DFT results

fcc Ir [#225]; PET-OMat-S (machine-learned potential); bulk modulus B0: 334 GPa; vs experiment: bulk modulus 355 GPa (fcc, 300 K)
C₄H₁₄Br₂CoN₂O₆ [#14]; PET-OMat-S (machine-learned potential); bulk modulus B0: 17 GPa
Co1 Pt7 [#139]; MACE-MPA-0 (machine-learned potential) (remark: not the ground state); bulk modulus B0: 251 GPa
PdNi2In [P4/mmm]; GGA-PBEsol; bulk modulus B0: 173 GPa